First-principles data

formula & symmetry & system & theory & remark & result & measured \\
\hline
ScGaSeS$_2$ & P$\bar{3}$m1, No. 164 & - & r2SCAN+rVV10 & - & volume 23.0 Å³/atom & - \\
Ni5Zn3Ge2 & R-3m & (11-20) surface & PET-MAD, on a structure that it relaxed and DFT didn't & - & adsorption energy of H by a learned potential, which relaxed the structure -0.57 eV; adsorption energy of CH3 by a learned potential, which relaxed the structure 0.70 eV; adsorption energy of H less that of CH3 by a learned potential, which relaxed the structure -1.26 eV & - \\
+0.8%-strained cubic SiC(111) with its carbon face fully functionalized by equal numbers of CH$_3$ groups, CN groups and H atoms & - & - & our DFT code (r2SCAN) & - & electron affinity 6.14 eV & - \\
4H-SiC with gallium doping of 10^17 cm⁻³ for a growth temperature of 2000 °C and an anion share of 1 & - & - & VASP (PBEsol) & - & log10 of the holes per cm³ 16.73; log10 of the compensating charge per cm³ 14.17; supersaturation -1.32 eV & - \\
LuThAsTe2 & Cmcm & - & r2SCAN & - & formation energy -1.48 eV/atom & - \\
Sc$_3$CoC$_4$(112) slab & Immm, No. 71 & spin-paired calculation & r2SCAN & - & work function 3.31 eV & - \\
Ir5Ga4Bi & P4/mmm & no spin & r2SCAN & - & volume 15.2 Å³/atom & - \\
ThRu2SiP & P4/mmm & - & r2SCAN & - & formation energy -1.07 eV/atom & - \\
Rh$_4$GeSb$_2$P & Pm, No. 6 & - & r2SCAN & - & magnetic moment 0.00 μB/atom & - \\
CoRhO$_2$(OH)$_2$ & Cm, No. 8 & - & r2SCAN+rVV10 & - & volume 8.6 Å³/atom & - \\
PdSnF8 & C2/m & - & r2SCAN+rVV10 & - & calculated excess of a free layer's least direct gap over its band gap 0.16 eV; depth of a free layer's highest filled level below the vacuum's 9.62 eV; step in the vacuum level across a free layer 0.00 eV; calculated excess of a free layer's band gap over the crystal's -0.03 eV; net moment of a free layer 0 μB per nm² & - \\
Rh$_2$TiAl(110) slab & Fm$\bar{3}$m, No. 225 & - & r2SCAN & - & surface energy 1.83 J/m2 & - \\
orthorhombic NbInCu$_2$Se$_4$ & Ama2 & - & r2SCAN & - & formation energy -0.58 eV/atom & - \\
LaBi$_2$O$_4$I & P4/mmm, No. 123 & - & r2SCAN+D4 & - & density 8.00 g/cm³; energy above competing phases -70 meV/atom & - \\
BaYI$_5$ & P2$_1$/m, No. 11 & Te on the I site (TeI) & r2SCAN+rVV10, against HSE06's band edges & - & defect's donor level, below the conduction-band bottom 2.27 eV; dopant acceptor level above the valence-band top 1.21 eV; defect's deepest level, from the nearer band edge 1.21 eV & - \\
orthorhombic InVO$_4$(011) slab & - & - & r2SCAN+rVV10 & - & semilocal ionisation energy 8.38 eV; semilocal electron affinity 4.80 eV & - \\
Cd$_3$Br$_2$(01$\bar{1}$3) slab & P$\bar{3}$m1, No. 164 & - & r2SCAN+rVV10 & perhaps lowered by a distortion & surface energy 0.10 J/m2 & - \\
K$_7$LiSc$_8$Cl$_{16}$F$_{16}$ & Fmm2, No. 42 & - & r2SCAN & - & static dielectric constant 8.0 & - \\
CsSr$_2$Pb$_3$F$_{11}$ & Cm, No. 8 & - & r2SCAN & - & calculated band gap 4.68 eV & - \\
Li3GdSb2 & P-3m1 & - & r2SCAN & - & magnetic moment 0.00 μB/atom & - \\
CaPbTeO$_6$ & P312, No. 149 & - & r2SCAN+rVV10 & - & magnetic moment 0.00 μB/atom & - \\
Ac$_2$SbTe & P4/mmm, No. 123 & - & r2SCAN & - & magnetic moment 0.00 μB/atom & - \\
tetragonal Sn$_2$Ni$_2$Nd & P4/nmm & - & r2SCAN & - & formation energy -0.55 eV/atom & - \\
NiRhSi & P$\bar{6}$2m, No. 189 & - & r2SCAN & - & formation energy -0.68 eV/atom & - \\
YMgI$_5$ & I4/m, No. 87 & - & r2SCAN+rVV10 & - & volume 40.0 Å³/atom & - \\
NaF & P6$_3$/mmc, No. 194 & - & r2SCAN & - & shear modulus 33 GPa; Young's modulus 83 GPa & NaF (Fm-3m): shear modulus 31 GPa (polycrystal, 298 K), Young's modulus 76 GPa \\
TiNbSe$_4$ & Cm, No. 8 & - & r2SCAN+rVV10 & the magnetic order is undecided & largest atomic moment 0.42 μB; magnetisation 0.09 T; size of the spin polarisation at Fermi level 75 %; lead of parallel spins over the best other order 0.0 meV per magnetic atom & - \\
YSnSbO6 & P312 & - & HSE06 & - & calculated least direct gap 5.12 eV & - \\
tetragonal BiOBr & - & - & r2SCAN with spin-orbit coupling & - & spin splitting at the valence edge in r2SCAN 0.000 meV; Rashba coefficient of the valence edge in r2SCAN 0.00 eV Å; spin splitting at the conduction edge in r2SCAN 0.000 meV; Rashba coefficient of the conduction edge in r2SCAN 0.00 eV Å; valley splitting of the valence edge in r2SCAN 0.000 meV & - \\
GaSb with 43% GaAs, doped with 10^19.18 cm⁻³ Be, grown at 700 °C with anion share 0.65 & - & - & our DFT code (r2SCAN) & - & log10 of the holes per cm³ 19.18; log10 of the compensating charge per cm³ 13.1; log10 of the solubility per cm³ 20.52; supersaturation -0.637 eV & - \\
Ba$_8$Ge$_8$H$_3$ & Pm, No. 6 & - & r2SCAN+rVV10 & - & density 5.22 g/cm³; energy above competing phases 10 meV/atom; cohesive energy 3.71 eV/atom; states at Fermi level 0.35 per eV per atom & - \\
Th$_3$O$_4$NF & Imm2, No. 44 & - & HSE06 & - & calculated band gap 4.77 eV & - \\